First-principles data

## rhombohedral barium molybdenum oxide (Ba3Mo2O9) (R-3m)
DFT (r2SCAN) results
strain at the best match to 4H-SiC(0001) that keeps its symmetry: 7.2 %
smallest cell that fits 4H-SiC(0001) within 2%: 164 Å²
strain at the best simple match to 4H-SiC(0001) that keeps its symmetry: 7.2 %
strain at the best simple match to 4H-SiC(0001): 7.2 %

## rhombohedral scandium titanium nitride (Sc5Ti3N8) (R-3m)
DFT (r2SCAN) results
strain at the best match to 4H-SiC(0001) that keeps its symmetry: 0.6 %
smallest cell that fits 4H-SiC(0001) within 2%: 33 Å²
strain at the best simple match to 4H-SiC(0001) that keeps its symmetry: 0.6 %
strain at the best simple match to 4H-SiC(0001): 0.6 %